compound, symmetry, system, measured, method, remark, result
Pd3Te, -, "slab model of the (110) surface, ~14 Å thick", -, DFT-HSE06, -, D(E) averaged from about 0.2 eV below to about 0.2 eV above E_F 0.273 states/eV per atom
Mn2Ni, "Pnma, #62", "neutral Mn on the Ni site, 24-atom host supercell", -, DFT-PBEsol, doubtful, D(E) averaged from about 0.4 eV below to about 0.4 eV above E_F 1.086 states/eV per atom; degree of spin polarisation around E_F 4.89 %; total spin moment m_s of the cell 4.554 μ_B; highest spin magnetic moment among all atomic sites 2.202 μ_B
Ge4SeTe3, "Cm, #8", "P dopant on a Se site, on 1 of 4 sublattice sites", -, DFT-PBEsol, -, theoretical maximum gap around the Fermi energy 0.257 eV; theoretical E_LUMO − E_HOMO 0.000 eV
Cs2NaScH6(1 1 0), "Fm-3m, #225", 6.3 Å thin film, -, LDA+SOC, -, theoretical E_g^dir 2.769 eV
AgCuCdSiS4, "I-4, #82", "Sb dopant on a S site, on 1 of 16 sublattice sites", -, DFT-r2SCAN, doubtful, total spin moment m_s of the cell 0.333 μ_B; highest spin magnetic moment among all atomic sites 0.065 μ_B
Li3UO4(1 0 0), "I4/mmm, #139", 11.1 Å thin film, -, DFT-PBEsol, doubtful, work function Φ 2.08 eV
CoAg, P-3m1, "Ni substituting for Co (3-fold site), 25% Ni", -, DFT-r2SCAN, -, D(E) averaged from about 0.4 eV below to about 0.4 eV above E_F 0.717 states/eV per atom; degree of spin polarisation around E_F -62.64 %; total spin moment m_s of the cell 6.437 μ_B; highest spin magnetic moment among all atomic sites 2.028 μ_B
CaPt3B, "P-31m, #162", "neutral Ca vacancy defect (14-fold site), 30-atom cell, μ_i = μ_i(pure element)", -, PET-OMat-S (machine-learned potential), -, defect formation enthalpy ΔH_f 1.73 eV
RbInSeS, P2/m, -, -, SevenNet-l3i5 (machine-learned potential), -, shear sound speed (polycrystalline) 1.849 km s⁻¹; Debye temperature from elastic constants 202.8 K
cubic In2Ge2O7, -, "Sc dopant on an In site, on 1 of 8 sublattice sites", -, r2SCAN+D3(BJ), -, ΔE_sub -5.02 eV
TaAlCo2Cu2, "Imm2, #44", -, -, DFT-r2SCAN, -, D(E) averaged from about 0.4 eV below to about 0.4 eV above E_F 0.680 states/eV per atom
NiAs-type BaO(11-20), "P6_3/mmc, #194", 3.7 Å thin film, BaO (Fm-3m): electron affinity 1.3 eV, DFT-HSE06, -, EA 0.68 eV